We ran r2SCAN+rVV10 on tetragonal Ta$_2$TeSe$_8$ (I422) and found that its Ta-5d N(E$_F$) per eV per Ta atom is 0.22, its Te-5s N(E$_F$) per eV per Te atom is 0.001, its Te-5p N(E$_F$) per eV per Te atom is 0.051 and its Se-4p N(E$_F$) per eV per Se atom is 0.052.
When Sr2MgAu2 (C2/m) is calculated with r²SCAN, the Sr-4d N(E$_F$) per eV per Sr atom is 0.63 and the Au-5d N(E$_F$) per eV per Au atom is 0.040.
When CsMnZrS3 (Cmcm) is calculated with r2SCAN+rVV10, the Mn-3d N(E$_F$) per eV per Mn atom is 0.29, the Zr-4d N(E$_F$) per eV per Zr atom is 0.76 and the S-3p N(E$_F$) per eV per S atom is 0.049.
When monoclinic Sr-Ag-Au compound Sr$_8$Ag$_2$Au (C2/m) is calculated with r²SCAN, the Sr-4d N(E$_F$) per eV per Sr atom is 0.84, the Ag-4d N(E$_F$) per eV per Ag atom is 0.025 and the Au-5d N(E$_F$) per eV per Au atom is 0.024.
We ran r²SCAN on monoclinic RbCoNbS$_3$ (rubidium cobalt niobium sulfide) (P2$_1$/m) and found that its Co-3d N(E$_F$) per eV per Co atom is 0.21, its Nb-4d N(E$_F$) per eV per Nb atom is 0.20 and its S-3p N(E$_F$) per eV per S atom is 0.017.
We ran r²SCAN on hexagonal Zr-Ni-Ru-Ga compound Zr$_3$NiRu$_2$Ga$_3$ (P-62m) and found that its Zr-4d N(E$_F$) per eV per Zr atom is 0.65, its Ni-3d N(E$_F$) per eV per Ni atom is 0.55, its Ru-4d N(E$_F$) per eV per Ru atom is 0.61, its Ga-4s N(E$_F$) per eV per Ga atom is 0.021 and its Ga-4p N(E$_F$) per eV per Ga atom is 0.51.
We ran r²SCAN on monoclinic Ce$_2$CoGe (cerium cobalt germanide) (P2$_1$/m) and found that its Ce-5d N(E$_F$) per eV per Ce atom is 0.60, its Ce-4f N(E$_F$) per eV per Ce atom is 1.19, its Co-3d N(E$_F$) per eV per Co atom is 0.20, its Ge-4s N(E$_F$) per eV per Ge atom is 0.015 and its Ge-4p N(E$_F$) per eV per Ge atom is 0.18.
When monoclinic La$_5$Sb$_2$ (lanthanum antimonide) (C2/c) is calculated with r2SCAN+rVV10, the La-5d N(E$_F$) per eV per La atom is 0.81, the La-4f N(E$_F$) per eV per La atom is 0.070, the Sb-5s N(E$_F$) per eV per Sb atom is 0.011 and the Sb-5p N(E$_F$) per eV per Sb atom is 0.089.
We ran r²SCAN on monoclinic Sc-Nb-Al compound Sc$_6$NbAl$_3$ (P2$_1$/m) and found that its Sc-3d N(E$_F$) per eV per Sc atom is 0.94, its Nb-4d N(E$_F$) per eV per Nb atom is 0.97 and its Al-3p N(E$_F$) per eV per Al atom is 0.27.
When hexagonal Gd-In compound Gd$_2$In (P6$_3$/mmc) is calculated with r²SCAN, the Gd-5d N(E$_F$) per eV per Gd atom is 0.93, the Gd-4f N(E$_F$) per eV per Gd atom is 0.030, the In-5s N(E$_F$) per eV per In atom is 0.017 and the In-5p N(E$_F$) per eV per In atom is 0.51.
We ran r²SCAN on orthorhombic Zr$_3$BP (Cmcm) and found that its Zr-4d N(E$_F$) per eV per Zr atom is 0.88, its B-2p N(E$_F$) per eV per B atom is 0.17 and its P-3p N(E$_F$) per eV per P atom is 0.070.
We ran r²SCAN on Ir11Zn6B5 (Pmm2) and found that its Ir-5d N(E$_F$) per eV per Ir atom is 0.35, its Zn-3d N(E$_F$) per eV per Zn atom is 0.013 and its B-2p N(E$_F$) per eV per B atom is 0.11.
We ran r²SCAN on tetragonal La-Ni-Ga compound La$_2$NiGa$_7$ (P-4m2) and found that its La-5d N(E$_F$) per eV per La atom is 0.49, its La-4f N(E$_F$) per eV per La atom is 0.10, its Ni-3d N(E$_F$) per eV per Ni atom is 0.56, its Ga-4s N(E$_F$) per eV per Ga atom is 0.047 and its Ga-4p N(E$_F$) per eV per Ga atom is 0.19.
We ran r2SCAN+rVV10 on NiFeTe2 (P-4m2) and found that its Ni-3d N(E$_F$) per eV per Ni atom is 1.17, its Fe-3d N(E$_F$) per eV per Fe atom is 0.94, its Te-5s N(E$_F$) per eV per Te atom is 0.006 and its Te-5p N(E$_F$) per eV per Te atom is 0.50.
When rhombohedral Hf-Ni-Sn compound Hf$_2$Ni$_3$Sn$_2$ (R3m) is calculated with r²SCAN, the Hf-5d N(E$_F$) per eV per Hf atom is 0.51, the Ni-3d N(E$_F$) per eV per Ni atom is 0.42, the Sn-5s N(E$_F$) per eV per Sn atom is 0.009 and the Sn-5p N(E$_F$) per eV per Sn atom is 0.16.
When monoclinic Sr$_2$ZnGeN (P2$_1$/m) is calculated with r²SCAN, the Sr-4d N(E$_F$) per eV per Sr atom is 0.21, the Zn-3d N(E$_F$) per eV per Zn atom is 0.033, the Ge-4s N(E$_F$) per eV per Ge atom is 0.017, the Ge-4p N(E$_F$) per eV per Ge atom is 1.15 and the N-2p N(E$_F$) per eV per N atom is 0.21.